DFT results

compound & space group & case & theory & remark & result \\
\hline
La2SiO4I2 & P-1 & - & r2SCAN+rVV10 & - & exfoliation energy 12.3 meV/Å²; exfoliation energy 25 meV/atom; layer ionisation energy 6.99 eV; layer electron affinity 3.26 eV \\
beta-silicon nitride & - & Si(N)–Hf(Si) complex & HSE06 & Hf_Si–Si_N(+4) may not be converged; Hf_Si–Si_N(+3) may not be converged & transition level above valence band (+4/+3) 0.48 eV; transition level below conduction band (+4/+3) 5.30 eV \\
CoSi3P3 & P21 & (001) face, Si termination above SiP & r2SCAN & - & outer atoms move out from slab middle (Si) -0.41 Å \\
Sc0.25Ti0.75Rh3 & Pm-3m & random solid solution & r2SCAN & - & formation energy -0.66 eV per atom \\
ZrNiGa & P-62m & - & r2SCAN & - & nearest neighbours (Ni–Ga) 2.47 Å; nearest neighbours (Zr–Ni) 2.70 Å \\
Cu2Ga2TeS3 & C2 & F(Te) & HSE06 & - & transition level above valence band (+1/-1) 1.19 eV; transition level below conduction band (+1/-1) 0.58 eV \\
Zn2Ti3O8 & C2/m & (111) surface, ending in O over O and Ti & r2SCAN & - & calculated gap at face 2.72 eV \\
ScFe6Ge6 & P6/mmm & (0001) surface, ending in 2 Ge over Ge and, on the other side, ending in Ge over 3 Fe & r2SCAN & - & mean surface energy 1.38 J/m²; mean tensile surface stress averaged over directions 2.6 N/m \\
Cd3BeSe4 & P-43m & Al on Be's site & r2SCAN+rVV10 with HSE06 band edges & - & transition level above valence band (+1/0) 2.10 eV; transition level below conduction band (+1/0) 0.02 eV \\
alpha-aluminum fluoride & - & O(F) & r2SCAN with HSE06 band edges & - & unpaired electrons (charge +1) 2; unpaired electrons (charge 0) 1; unpaired electrons (charge -1) 0.00 \\
HZO & Pc & Ti(Hf)–F(O) complex, an ordered alloy & PBE0 & - & transition level above valence band (+2/+1) 0.92 eV; transition level above valence band (+1/0) 3.74 eV; transition level above valence band (0/-1) 5.21 eV \\
delta-strontium metasilicate & - & P(Si), site 2i at 0.27 0.77 0.98, in the growth that favours it most & r2SCAN with HSE06 band edges & - & formation energy with Fermi level at valence band top (charge +1) -2.91 eV; formation energy with Fermi level at valence band top (charge -1) 6.67 eV \\